Calculated properties

Si1 Ta1 V1 (P6̄2m, #189)
functional: PBEsol
formation energy per atom: -0.59 eV per atom